{"formula": "isolated Rh adatom at a close-packed step edge of Ag(100)", "xc": "transition-state theory on RPBE with r2SCAN+rVV10's prefactor", "remark": "the same calculation in r2SCAN+rVV10 missed its lab check on barriers; the adatom is metastable, as it's lower once it enters or rearranges the surface", "hop frequency per pathway on the terrace at 25 °C [s⁻¹]": 0.0024, "hop frequency per pathway on the terrace at 100 °C [s⁻¹]": 2.7, "hop frequency per pathway on the terrace at 250 °C [s⁻¹]": 8200, "hop frequency per pathway on the terrace at 400 °C [s⁻¹]": 700000}
{"formula": "isolated Sn adatom on Ir(111) at an A step (square microfacet)", "xc": "transition-state theory on RPBE with r2SCAN+rVV10's prefactor", "remark": "the same calculation in r2SCAN+rVV10 missed its lab check on barriers", "hop frequency per pathway on the terrace at 25 °C [s⁻¹]": 1e+10, "hop frequency per pathway on the terrace at 100 °C [s⁻¹]": 2.8e+10}
{"formula": "a single Mg adatom at a B step (with a triangular microfacet) of Pt(111)", "xc": "transition-state theory on PBEsol", "remark": "the same calculation in r2SCAN+rVV10 missed its lab check on barriers", "hop frequency per pathway on the terrace at 25 °C [s⁻¹]": 2e+10, "hop frequency per pathway on the terrace at 100 °C [s⁻¹]": 5.6e+10}
{"formula": "isolated Au adatom on Zr(0001) at an A step (square microfacet)", "xc": "transition-state theory on RPBE with PBEsol's prefactor", "remark": "the same calculation in r2SCAN+rVV10 missed its lab check on barriers; the program warned about an electronic state; the slab's magnetism may be an artefact", "hop frequency per pathway on the terrace at 25 °C [s⁻¹]": 2e+09, "hop frequency per pathway on the terrace at 100 °C [s⁻¹]": 7.4e+09, "hop frequency per pathway on the terrace at 250 °C [s⁻¹]": 3.3e+10}